Calculated properties

Calculations on an In atom (neighbours O at 2.11, 2.14, 2.20, 2.23 and 2.37 Å; H at 1.92 Å; nearest metal Zn at 2.96 Å; 1.92 Å from the defect) at an O vacancy holding one H (charge -1; as H on metal; the missing O was bonded to 3 In and 1 Ga; nearest metals Ga at 1.8 Å, In at 2.2 Å, In at 2.4 Å, In at 2.5 Å and Ga at 3.4 Å) in amorphous In-Ga-Zn oxide (In:Ga:Zn = 2:1:2) with DFT-r2SCAN (remark: such values missed their lab check, which had only other elements; a learned potential made the glass; it may ionize in a larger cell; metals trap two of the electrons, and in HSE06 such forms are almost never as stable as charge +1) yield a quadrupole coupling C_Q of ¹¹⁵In of 223 MHz and a field-gradient asymmetry η of 0.31.
With HSE06 on r²SCAN geometries, we obtain for an In atom (bonded to 5 O; to 6 O without the defect; 2.61 Å from the defect) at an O vacancy (charge 0; the missing O was bonded to 2 In and 2 Ga; nearest metals Ga at 1.8 Å, In at 1.9 Å, Ga at 2.4 Å, In at 2.6 Å and Ga at 3.4 Å) in low-density amorphous structure of InGaZnO4 at 5.53 grams per cubic centimetre (remark: such values missed their lab check, which had only other elements; a learned potential made the glass; the sign means little, as η is near 1) a quadrupole coupling C_Q of ¹¹⁵In of -197 MHz.
With HSE06 on r²SCAN geometries, we obtain for an In atom (neighbours O at 2.05, 2.08, 2.15, 2.43 and 2.45 Å; H at 1.90 Å; nearest metal In at 3.13 Å; 1.9 Å from the defect) at an O vacancy holding one H (charge +1; as H on metal; the missing O was bonded to 4 In; nearest metals In at 2.0 Å, In at 2.3 Å, In at 2.5 Å, In at 2.9 Å and Zn at 3.4 Å) in amorphous In-Zn oxide (In:Zn = 5:1) (remark: such values missed their lab check, which had only other elements; a learned potential made the glass) a quadrupole coupling C_Q of ¹¹⁵In of 182 MHz and a field-gradient asymmetry η of 0.76.
Calculations on an In atom (bonded to 6 O; 3.69 Å from the defect) at interstitial H (charge -1; as H on metal; nearest metals In at 1.9 Å, In at 2.8 Å, In at 2.8 Å, In at 3.1 Å and In at 3.5 Å) in glassy In2O3 with HSE06 on r²SCAN geometries (remark: such values missed their lab check, which had only other elements; a learned potential made the glass; usually not the lowest form at this charge; the sign means little, as η is near 1) yield a quadrupole coupling C_Q of ¹¹⁵In of 77 MHz.
With DFT-r2SCAN, we obtain for an In atom (bonded to 6 O; 3.36 Å from the defect) at an O vacancy (charge +2; the missing O was bonded to 2 In and 1 Ga; nearest metals Ga at 2.6 Å, In at 2.6 Å, In at 2.8 Å, In at 3.2 Å and In at 3.4 Å) in amorphous indium gallium oxide with an atomic In:Ga ratio of 2:1 (remark: such values missed their lab check, which had only other elements; a learned potential made the glass; includes a lasting rearrangement of the glass) a quadrupole coupling C_Q of ¹¹⁵In of -256 MHz and a field-gradient asymmetry η of 0.81.
With LAK on r²SCAN geometries, we obtain for an In atom (bonded to 6 O; 3.71 Å from the defect) at an O vacancy (charge +2; the missing O was bonded to 3 In; nearest metals In at 2.3 Å, In at 2.7 Å, In at 2.8 Å, Zn at 2.9 Å and Zn at 3.0 Å) in amorphous indium zinc oxide with an atomic In:Zn ratio of 2:1 (remark: such values missed their lab check, which had only other elements; a learned potential made the glass; includes a lasting rearrangement of the glass; the sign means little, as η is near 1) a quadrupole coupling C_Q of ¹¹⁵In of -136 MHz.
Calculations on an In atom (bonded to 6 O at 2.14 to 2.56 Å) in a-In–Ga–Zn–O with cation ratio In:Ga:Zn = 2:3:1 (quenched structure 5, no defects) with DFT-r2SCAN (remark: such values missed their lab check, which had only other elements; a learned potential made the glass) yield a quadrupole coupling C_Q of ¹¹⁵In of 263 MHz and a field-gradient asymmetry η of 0.61.
With HSE06 on r²SCAN geometries, we obtain for an In atom (bonded to 5 O; 3.90 Å from the defect) at an O vacancy (charge 0; the missing O was bonded to 3 Ga; nearest metals Ga at 1.5 Å, In at 2.2 Å, Ga at 2.8 Å, Ga at 2.9 Å and Ga at 3.4 Å) in amorphous indium gallium oxide with an atomic In:Ga ratio of 1:2 (remark: such values missed their lab check, which had only other elements; a learned potential made the glass) a quadrupole coupling C_Q of ¹¹⁵In of 345 MHz.
With HSE06 on r²SCAN geometries, we obtain for an In atom (bonded to 5 O at 2.11 to 2.33 Å) in a-In–Ga–Zn–O with cation ratio In:Ga:Zn = 10:1:1 (quenched structure 6, no defects) (remark: such values missed their lab check, which had only other elements; a learned potential made the glass; the sign means little, as η is near 1) a quadrupole coupling C_Q of ¹¹⁵In of 185 MHz.
With HSE06 on r²SCAN geometries, we obtain for an In atom (bonded to 5 O; 2.69 Å from the defect) (the lower in coupling of 2 such) at interstitial H (charge +1; as a hydroxyl; nearest metals Zn at 2.4 Å, Zn at 2.5 Å, In at 2.6 Å, In at 2.7 Å and In at 2.7 Å) in amorphous In-Zn oxide (In:Zn = 1:3) (remark: such values missed their lab check, which had only other elements; a learned potential made the glass; the sign means little, as η is near 1) a quadrupole coupling C_Q of ¹¹⁵In of -193 MHz.
With LAK on r²SCAN geometries, we obtain for an In atom (bonded to 5 O; 2.79 Å from the defect) at an O vacancy holding two H (charge +2; as one H on metal and a hydroxyl; the missing O was bonded to 1 In, 2 Ga and 1 Zn; nearest metals Ga at 1.7 Å, Zn at 2.0 Å, In at 2.2 Å, Ga at 2.9 Å and In at 3.8 Å) in a-In–Ga–Zn–O with cation ratio In:Ga:Zn = 2:1:1 (remark: such values missed their lab check, which had only other elements; a learned potential made the glass) a quadrupole coupling C_Q of ¹¹⁵In of -108 MHz.
Calculations on an In atom (bonded to 6 O; 3.31 Å from the defect) at interstitial H (charge -1; as a hydroxyl; nearest metals Zn at 2.3 Å, Zn at 2.5 Å, In at 2.8 Å, Zn at 3.3 Å and In at 3.3 Å) in amorphous indium zinc oxide with an atomic In:Zn ratio of 1:1 with LAK on r²SCAN geometries (remark: such values missed their lab check, which had only other elements; a learned potential made the glass; it may ionize in a larger cell; metals trap two of the electrons, and in HSE06 such forms are almost never as stable as charge +1) yield a quadrupole coupling C_Q of ¹¹⁵In of -83 MHz.
With DFT-r2SCAN, we obtain for an In atom (bonded to 5 O at 2.07 to 2.32 Å) in amorphous In-Ga oxide (In:Ga = 1:1) (defect-free, quenched sample 6) (remark: such values missed their lab check, which had only other elements; a learned potential made the glass) a quadrupole coupling C_Q of ¹¹⁵In of 278 MHz and a field-gradient asymmetry η of 0.83.
Calculations on an In atom (bonded to 5 O at 2.07 to 2.19 Å) in amorphous In-Ga oxide (In:Ga = 3:1) (defect-free, quenched sample 7) with HSE06 on r²SCAN geometries (remark: such values missed their lab check, which had only other elements; a learned potential made the glass) yield a quadrupole coupling C_Q of ¹¹⁵In of 371 MHz.
Calculations on an In atom (bonded to 5 O at 2.09 to 2.32 Å) in a-In–Ga–Zn–O with cation ratio In:Ga:Zn = 2:1:3 (quenched structure 3, no defects) with HSE06 on r²SCAN geometries (remark: such values missed their lab check, which had only other elements; a learned potential made the glass) yield a quadrupole coupling C_Q of ¹¹⁵In of -179 MHz.
Calculations on an In atom (bonded to 5 O and 1 H; to 5 O without the defect; 2.03 Å from the defect) at interstitial H (charge -1; as H on metal; nearest metals In at 1.8 Å, In at 2.0 Å, Ga at 3.2 Å, Zn at 3.3 Å and Ga at 3.5 Å) in a-In–Ga–Zn–O with cation ratio In:Ga:Zn = 3:1:1 with LAK on r²SCAN geometries (remark: such values missed their lab check, which had only other elements; a learned potential made the glass; usually not the lowest form at this charge) yield a quadrupole coupling C_Q of ¹¹⁵In of -107 MHz.